DFT results

DD-PBE0 on HSE06 geometries gives the Mg(Ga)–Al(Ga) pair in wurtzite GaN (P63mc) (charge 0, spin 1/2, about C1 symmetry, nucleus: Ga with 4 N at 1.91 to 1.96 Å, 1.91 Å from the atom with the most spin, the higher in isotropic coupling's size of 2 such) (remark: may not be the lowest state of this charge; not fully relaxed; the cell is far too small for this state) a nuclear quadrupole coupling constant (NQCC) of gallium-69 of -10.0 MHz and an integrated spin magnetization in the atom's Voronoi volume of -0.002 electrons.